According to r2SCAN, the (2 1 1) face of tetragonal ScRu₂Ga [P4/mmm] has a work function of 4.02 eV. At the PBEsol level, the (101̄1) face of rhombohedral La₃Ge₂ [R3̄] shows a work function of 2.88 eV. According to PBEsol, the (111) surface of HfRe [Pm-3m] has a work function of 4.02 eV. At the r2SCAN level, the (0 0 1) face of orthorhombic BaLa₃Ga₄ [Pmmn] shows a work function of 2.01 eV. At the r2SCAN level, the (001) surface of HfNi [Pnma] (no spin) shows a work function of 3.84 eV. At the r2SCAN level, the (1 1 1) face of monoclinic Pr₂Tm₃Ru₂ [C2/c] shows a work function of 2.78 eV. At the r2SCAN level, the (1 1 8) face of tetragonal ScPt₂ [I4₁/amd] shows a work function of 4.36 eV. According to r²SCAN+rVV10, the (101̄1) face of rhombohedral SrSn₂Bi [R3̄m] has a work function of 3.29 eV.